DFT results

formula; symmetry; case; functional; ionization energy [eV]
Al2MoO6 (100) surface; P4_2/mnm; 9.0 Å film; optB86b-vdW; 7.47